Computed values

Formula & Space group & Method & Incompressibility [GPa] \\
\hline
Hf2InAl & P4/mmm, #123 & hybrid DFT (HSE06) & 108 \\